We ran LAK on r2SCAN geometries on an In atom (neighbours O at 2.09, 2.09, 2.13, 2.13 and 2.38 Å; nearest metal Ga at 3.03 Å; 2.26 Å from the defect) at an O vacancy (charge +1; the missing O was bonded to 3 In and 1 Ga; nearest metals In at 1.9 Å, In at 2.3 Å, In at 2.5 Å, Ga at 2.8 Å and In at 3.8 Å) in a-In–Ga–Zn–O with cation ratio In:Ga:Zn = 3:2:1 (remark: a learned potential made the glass; it may ionize in a larger cell; this form is never the stable one in HSE06) and found that its s-orbital spin population in the atom's PAW sphere is 0.017 electrons, its p-orbital spin population in the atom's PAW sphere is 0.009 electrons and its local d spin magnetization in the PAW sphere is 0.006 electrons.
We ran RPBE on a 5-atom Ni cluster on Cu(100) (unreacted with the surface) (remark: the same calculation in r2SCAN+rVV10 missed its lab check) and found that its energy of the heaped or upright form less the flat-lying form is 0.00 eV.
We ran optB88-vdW//r2SCAN+rVV10 on the reaction Ru(EtCp)(NC4H4) → Ru(NC4H4)* + EtCp* (Ru(EtCp)(NC4H4) = (ethylcyclopentadienyl)(pyrrolyl)ruthenium) on hydroxylated monoclinic ZrO2(-111), with 4.5 bridging OH per nm² (1.33 nm² cell) (remark: r2SCAN+rVV10 missed its lab check on barriers) and found that its surface reaction barrier starting from the adsorbed state is 2.91 eV and its E_TS − E(separated reactants) is 1.21 eV.
We ran a collision-limit estimate on PBE0-D3(BJ) on the gas-phase reaction [Zn(OEt)2]2 → 2 Zn(OEt)2 (remark: not checked against measurements) and found that its log10 of an upper bound on the high-pressure rate constant in s⁻¹ at 200 °C is 1.3, its log10 of an upper bound on the high-pressure rate constant in s⁻¹ at 300 °C is 4.5 and its log10 of an upper bound on the high-pressure rate constant in s⁻¹ at 400 °C is 6.7.
When the gas-phase dissociative electron attachment e⁻ + Rh(Me-amd)2 → Rh(Me-amd) + Me-amd⁻ (Me-amd: N,N'-dimethylacetamidinato) is calculated with B2GP-PLYP-D3(BJ)//ωB97X-D3(BJ) (remark: not checked against measurements; a ground state's spin is unsure; spin-contaminated), the thermodynamic threshold (T = 0 K) is 2.44 eV.
When HfCp2Me2 adsorbed on amorphous SiO2 with 4.1 Si-CH3 per nm² (coverage 0.69 per nm², intact) is calculated with HSE06-D3//r2SCAN+rVV10 (remark: not checked against measurements; one small patch, and a learned potential made the glass), the adsorption energy E_ads (negative = exothermic) is -0.74 eV.
When SiCl₄ adsorbate on a fluorinated wurtzite-type ZnO(101̄0) slab, 11.9 F atoms/nm² (coverage 0.75 per nm², reacted: split into SiCl3 (on O) and Cl (on Zn), 1 Si-Cl bond opened) is calculated with rev-vdW-DF2//r2SCAN+rVV10 (remark: not checked against measurements; the surface is metastable, as it has a lower form; other products may be lower), the adsorption energy of the reacted state relative to the gas-phase molecule (negative if exothermic) is -1.04 eV.
We ran r²SCAN on an O atom (bonded to 1 In, 1 Ga and 1 Zn; 2.97 Å from the defect) at an O vacancy holding one H (charge -1; as H on metal; the missing O was bonded to 2 In and 1 Ga; nearest metals In at 1.4 Å, In at 1.8 Å, Ga at 2.3 Å, Zn at 3.4 Å and Zn at 3.4 Å) in a-In–Ga–Zn–O with cation ratio In:Ga:Zn = 1:3:2 (remark: not checked against measurements; a learned potential made the glass; metals trap two of the electrons, and in HSE06 such forms are almost never as stable as charge +1; without the cell's charged background, about 0.2 eV higher per unit of positive charge; with the core hole its sign may differ) and found that its initial-state oxygen 1s core-electron binding energy minus its mean value in the film without defects is -0.17 eV and its initial-state oxygen 1s core-electron binding energy minus that of the same atom without the defect is -0.12 eV.
We ran HSE06 on r2SCAN geometries on an O atom (bonded to 2 In and 2 Zn; 3.97 Å from the defect) at interstitial H (charge +1; as a hydroxyl; nearest metals Zn at 2.4 Å, Zn at 2.5 Å, Zn at 2.5 Å, Zn at 2.5 Å and In at 2.6 Å) in amorphous InZnO_x (In/Zn = 1/3) (remark: such values missed their lab check; a learned potential made the glass) and found that its C_Q (e²qQ/h) of ¹⁷O is -1.56 MHz.
When F on O's site in HfZrO4 (Pc) (an ordered alloy, in its lowest form at each charge) is calculated with r²SCAN (remark: not checked against measurements), the lowest eigenvalue of the elastic dipole tensor in charge state +1, with the Fermi level at the VBM (positive for lattice expansion) is -2.9 eV, the middle principal elastic dipole moment at charge +1, Fermi level at VBM (sign convention: positive expands the crystal) is 1.4 eV and the largest elastic dipole eigenvalue at charge +1, Fermi energy at the valence-band maximum (positive if the lattice expands) is 3.3 eV.
When the gas-phase dissociative ionization e⁻ + SnCl3(SMe) → SnCl3 + SMe⁺ + 2 e⁻ is calculated with r2SCAN-D4//ωB97X-D3(BJ) (remark: not checked against measurements), the thermodynamic threshold (T = 0 K) is 11.65 eV.
When aluminum incorporated on the barium sublattice (Al_Ba) in rhombohedral barium titanate is calculated with HSE (remark: this charge state isn't settled), the nearest-neighbour Al–O distance, charge state +1 is 1.82 Å, the Al off-site displacement, q = +1 is 1.41 Å, the nearest-neighbour Al–O distance, charge state 0 is 1.81 Å and the Al off-site displacement, q = 0 is 1.40 Å.
We ran PBEsol on rescaled r2SCAN geometries (VASP) on cadmium on a boron site at a coherent twin boundary (CTB) on (111) in boron arsenide (BAs) (F4̄3m) (a rotation twin, charge -1, relative to its site in the bulk on the polar fault's lower-energy side) (remark: not checked against measurements; uncertain by about 0.005 eV from the potential step across the fault) and found that its site energy at 1.1 Å from the fault center toward the anion face (hexagonal stacking) is -0.151 eV and its E_seg (cubic stacking, 1.7 Å from the fault midplane toward the cation face) is -0.134 eV.
We ran r²SCAN on an O atom (bonded to 2 In, 1 Ga and 1 Zn; 2.99 Å from the defect) at an O vacancy holding one H (charge -1; as H on metal; the missing O was bonded to 1 In, 1 Ga and 1 Zn; nearest metals Ga at 1.4 Å, In at 1.7 Å, Zn at 2.2 Å, Zn at 3.3 Å and In at 3.5 Å) in amorphous InGaZnO4 (remark: not checked against measurements; a learned potential made the glass; metals trap two of the electrons, and in HSE06 such forms are almost never as stable as charge +1; without the cell's charged background, about 0.2 eV higher per unit of positive charge; with the core hole its sign may differ) and found that its initial-state oxygen 1s core-electron binding energy minus its mean value in the film without defects is 0.27 eV and its initial-state oxygen 1s core-electron binding energy minus that of the same atom without the defect is 0.08 eV.
When an O atom (neighbours In at 2.18 Å (which has 7 O), In at 2.18 Å (6 O), In at 2.26 Å (5 O), In at 2.28 Å (6 O)) in amorphous In2O3 (defect-free, quenched sample 2, 1 eV broadening, energy scale calibrated to ZnO's measured peak) is calculated with r2SCAN with a full core hole (remark: such values missed their lab check; a learned potential made the glass), the oxygen K-edge XAS onset (0.25 Mb cross-section threshold) is 531.49 eV, the spectral centroid E_c of the oxygen K-edge absorption in the range 528 to 548 eV is 538.15 eV, the energy of the 1st of 2 peaks in the oxygen K-edge X-ray absorption spectrum is 533.1 eV and the energy position of oxygen K-edge XANES peak 2 of 2 is 536.9 eV.
When tetragonal (P42/nmc) ZrO2 with Ge on 6.25% of the cation sites (clamped to the polar phase's (001) plane at 0% biaxial strain, in its own lowest orientation, one quasi-random Zr30Ge2O64 cell) is calculated with r2SCAN+rVV10, the mass density ρ is 5.993 g/cc and the effective polar-mode frequency is 232 cm-1.
We ran transition-state theory on r2SCAN+rVV10 on the reaction PH2C(CH3)3(g) → PHC(CH3)3* + H* (dissociative adsorption) at two bonded surface atoms (bare Ge and bare Ge) on otherwise hydrogen-terminated Ge(110) surface (1.36 nm² cell) (remark: this method missed its lab check on barriers) and found that its common logarithm of the rate constant in s⁻¹ for the adsorbed reactant to cross the barrier at 300 °C is 5.1, its common logarithm of the rate constant in s⁻¹ for the adsorbed reactant to cross the barrier at 400 °C is 6.3 and its common logarithm of the rate constant in s⁻¹ for the adsorbed reactant to cross the barrier at 500 °C is 7.2.
We ran r2SCAN+SOC on TiAl3-type NbGa₃ (r2SCAN structure) and found that its v_F (Fermi-surface average) is 4.79 ×10⁵ m/s.
When gaseous GaCl2(OSiH3) (name: dichloro(siloxo)gallium) is calculated with B2GP-PLYP-D3(BJ)//ωB97X-D3(BJ) (remark: not checked against measurements), the vertical IP is 11.56 eV, the adiabatic ionisation energy is 10.30 eV, the EA (vertical) is 0.34 eV, the adiabatic EA is 1.74 eV and the vertical electron detachment energy of the anion is 3.18 eV.
We ran r2SCAN+rVV10 on polar orthorhombic (Pca21) ZrO₂ with Gd on 12.5% of the cation sites and Ta on 12.5% of the cation sites (stress-free, one quasi-random Zr24Gd4Ta4O64 cell) (remark: not checked against measurements) and found that its orientationally averaged ε_∞ is 5.05.
When the gas-phase dissociation OsMe4 → OsMe3 + CH3 is calculated with ωB97M-V//ωB97X-D3(BJ) (remark: not checked against measurements), the bond dissociation energy (BDE) at 0 K is 2.91 eV.
We ran rev-vdW-DF2 on substitutional C at the W site 1.2 Å below the Si-terminated (112) surface of tetragonal WSi₂ (C relaxes off the site) (remark: a host atom moved far off its site; metastable, as a structure with a displaced host atom lies lower) and found that its height of the carbon atom over the uppermost atoms of the pristine surface is -0.97 Å, its shift of C from its lattice site is 1.28 Å, its d_min(C–Si) is 1.85 Å, its Bader effective charge of C is -2.45 e and its maximum relaxation distance of any host atom is 1.47 Å.
When the reaction Hf(NMe2)4 → C8H23HfN4* + H* (by C-H scission; Hf(NMe2)4 = tetrakis(dimethylamido)hafnium) at a full inhibitor layer of thiophene (bound by thiophene → C4H4S*; 2.5 per nm²) on clean (0001) surface of ruthenium (1.57 nm² cell, gas at 10 Pa) is calculated with transition-state theory on rev-vdW-DF2//r2SCAN+rVV10 (remark: not checked against measurements; with estimated vibrations), the Arrhenius parameter E_a for the rate constant from the adsorbed state at 250 °C is 0.49 eV, the log10 of the forward rate constant from the adsorbed state (s⁻¹) at 250 °C is 8.3, the log k_b (base 10, backward reaction, s⁻¹) at 250 °C is 11.3 and the decadic logarithm of the reaction probability per incident molecule at 250 °C is -6.7.
When a C atom (in C4H13NSi2; bonded to 3 H and Si; one of 4 alike) of reacted SiMe3(NHSiMe3) (split into C4H13NSi2 (on Rh) and 2 × CH3 (on Rh)) on pristine rhodium (111) substrate (coverage 1.01 per nm²) is calculated with r2SCAN ΔSCF on r2SCAN+rVV10 geometries (remark: its lab check passed, but had no case like this; other products may be lower; the hole is probably overscreened in this small cell), the C 1s binding energy (referenced to the Fermi level, calibrated to one measured line) is 284.28 eV.